First-principles data

compound & space group & theory & elastic-constant Debye temperature T$_{D}$ [K] \\
\hline
KNa$_{3}$H$_{4}$ & Pm$\bar{3}$m & CHGNet 0.3.0 (machine-learned potential) & 340.1 \\
BeCdSnSiP4 & I-4 & DFT (r2SCAN) & 412.7 \\
Y$_{5}$Sc$_{3}$As$_{4}$P$_{4}$ & C2/m & DFT (r2SCAN) & 422.7 \\
BaYNO & Pca2$_{1}$ & DFT (PBEsol) & 236.0 \\
Pt$_{2}$Ni$_{3}$Cu$_{2}$Al$_{7}$ & Amm2 & PET-OMat-S (machine-learned potential) & 364.7 \\
NbMoGe4 & C2/m & DFT (PBEsol) & 513.7 \\
Ti8CdCu3 & C2/m & PET-MAD-S 1.6 (machine-learned potential) & 351.8 \\
Ti5V3N2 & I4/mmm & PET-OMAD-S (machine-learned potential) & 530.1 \\